Compound & System & Functional & Remark & O 1s BE shift (initial state only) vs. mean O BE of the defect-free film [eV] & Initial-state O 1s core-level binding energy shift relative to the same atom in the defect-free structure [eV] \\
\hline
non-crystalline InGaZnO$_4$ formed by cooling at 270 kelvin per picosecond & O atom (bonded to 2 In, 1 Ga and 1 Zn; 2.61 Å from the defect) at an O vacancy (charge +2; the missing O was bonded to 3 In and 1 Ga; nearest metals In at 2.2 Å, In at 2.3 Å, Ga at 2.3 Å, In at 2.7 Å and In at 3.4 Å) & DFT (r2SCAN) & not checked against measurements; a learned potential made the glass; the structure isn't a minimum in HSE06; without the cell's charged background, about 0.2 eV higher per unit of positive charge; with the core hole its sign may differ & 0.88 & 0.52 \\
a-In-Ga-O (cation ratio In:Ga = 1:1) & O atom (bonded to 3 In and 1 Ga; 3.19 Å from the defect) at an O vacancy (charge 0; the missing O was bonded to 1 In and 3 Ga; nearest metals In at 1.5 Å, Ga at 1.6 Å, Ga at 2.7 Å, Ga at 2.7 Å and Ga at 3.1 Å) & DFT (r2SCAN) & not checked against measurements; a learned potential made the glass; includes a lasting rearrangement of the glass; with the core hole its sign may differ & 0.46 & 0.02 \\